Calculated properties

GGA-PBEsol run on tetragonal Hf₂AuAs₄ (space group P4̄m2, no. 115) finished: mean atomic volume = 18.8 A^3/atom
PET-OMat-S (machine-learned potential) run on Gd2Pd6In (space group P-3m1), +1.5% uniaxial strain along [0001] finished: mean atomic volume = 19.6 A^3/atom